Calculated properties

[LDA] ZrNiCuSi₂ (I4̄m2): density of states within about 0.2 eV of the Fermi level = 0.277 states/eV per atom
[HSE06] Hf₈Sn (I4/mmm): density of states within about 0.2 eV of the Fermi level = 0.706 states/eV per atom
[HSE06+D3(BJ)] SbSe₂ (R3̄m), two-dimensional (2D) nanosheet, number of layers: 4: density of states within about 0.2 eV of the Fermi level = 0.563 states/eV per atom
[r2SCAN+SOC] CaMg₄Au₂(001) slab (P4₂/mnm), film thickness 4.4 Å: density of states within about 0.2 eV of the Fermi level = 0.406 states/eV per atom
[HSE06] SrNiGa3 (I4mm): density of states within about 0.2 eV of the Fermi level = 0.387 states/eV per atom
[r2SCAN] Ta₄Mo₃(100) slab (C2/m), film thickness 10.1 Å: density of states within about 0.2 eV of the Fermi level = 0.774 states/eV per atom
[HSE12s] Sc₄Au₂CuGa (R3̄m): density of states within about 0.2 eV of the Fermi level = 0.481 states/eV per atom
[WC] Ba₈La(100) slab (I4/mmm), film thickness 19.0 Å: density of states within about 0.2 eV of the Fermi level = 1.369 states/eV per atom
[WC] Rh₂CoSn (I4/mmm): density of states within about 0.2 eV of the Fermi level = 1.013 states/eV per atom, mean Fermi velocity = 2.661 10⁵ m/s, spin polarisation near the Fermi level = -48.14 %, largest spin moment on one atom = 1.715 μB
[HSEsol+SOC] MgAuZn2 (I-4m2): density of states within about 0.2 eV of the Fermi level = 0.207 states/eV per atom, mean Fermi velocity = 11.98 10⁵ m/s
[HSE06] Zr₂Ni₄ZnAl(112̄0) slab (P3̄m1), film thickness 10.1 Å: density of states within about 0.2 eV of the Fermi level = 0.497 states/eV per atom
[r2SCAN] HfVGa(100) slab (P4/nmm), film thickness 3.7 Å: density of states within about 0.2 eV of the Fermi level = 1.231 states/eV per atom